When the initial uptake of tetrakis(dimethylamido)zirconium after the inhibitor (dimethylamino)trimethylsilane (100 Pa; a layer with a one-molecule gap in each cell wherever it stays) on bare TiN(100) versus hydroxylated monoclinic ZrO2(-111), with 4.5 bridging OH per nm² (precursor supplied at 10 Pa) is calculated with transition-state theory on rev-vdW-DF2//r2SCAN+rVV10 (no better than guessing on published processes) (remark: this method missed its lab check on sticking probabilities; first steps on ideal surfaces, not a film's selectivity; this approach missed its lab check on selectivity), the log₁₀ of the uptake selectivity ratio, TiN(100) over ZrO2, at 150 °C is 8.6.